At the r²SCAN level, rhombohedral CaMo6Se2S6 (R-3) shows an enthalpy of formation of -0.95 eV/atom.

At the r²SCAN+rVV10 level, the (21-30) surface of Ra3ScPo2S3 (P63/mcm) shows an E_surf of 0.57 J m-2.

At the r²SCAN level, rhombohedral CaMgO2 (R-3m) shows an average volume per atom of 11.5 Å³/atom.

At the r²SCAN+rVV10 level, a (1 1 1)-oriented surface of tetragonal NiRhP (P4/nmm) (no spin) shows a work function Φ of 5.12 eV.